Calculated properties

Task: estimate the hybrid DFT (HSE06) result for an H at an O vacancy site in amorphous In Ge oxide with In and Ge in the atomic ratio 5:1 (avg. over sites) (remark: a learned potential made the glass; not checked against measurements).
Answer: reaction energy per H of filling the vacancy from H2 gas (negative if favourable) (charge 0 when empty and +1 when filled, Fermi level at the conduction band minimum) -0.48 eV and reaction energy per H of filling the vacancy from H2 gas (negative if favourable) (charge +2 when empty and +1 when filled, Fermi level at the conduction band minimum) -0.12 eV

Task: estimate the HISS result for an O vacancy holding one H in amorphous In-Sn oxide (In:Sn = 1:1) (mean over sites) (remark: a learned potential made the glass; not checked against measurements).
Answer: reaction energy per H of filling the vacancy from H2 gas (negative if favourable) (charge 0 when empty and +1 when filled, Fermi level at the conduction band minimum) -0.15 eV and reaction energy per H of filling the vacancy from H2 gas (negative if favourable) (charge +2 when empty and +1 when filled, Fermi level at the conduction band minimum) -0.79 eV